Calculated properties

a-Si3N4 surface bearing 4.3 NH2 groups and 4.3 NH groups per nm², reaction SiMe3(NHSiMe3) → hmds* + H* (by N-H scission, opening one of the surface's Si-N bonds; SiMe3(NHSiMe3) = hexamethyldisilazane), 1.16 nm² cell, gas at 10 Pa | transition-state theory on ωB97M-V//r²SCAN+rVV10 (remark: r2SCAN+rVV10 missed its lab check on sticking probabilities; its edge-sharing tetrahedra may be unusually reactive; one patch of a glass that a learned potential made; the product can fall back, so it assumes a further step that takes 1 s; the saddle covers only part of the step; the slab has a lower form; with estimated vibrations) | log10 of the net rate per site in s⁻¹, ignoring competing reactions (150 °C) -18.6 | log10 of the net rate per site in s⁻¹, ignoring competing reactions (250 °C) -16.1 | log10 of the net rate per site in s⁻¹, ignoring competing reactions (350 °C) -15.9 | log10 of the net rate per site in s⁻¹, ignoring competing reactions (450 °C) -16.1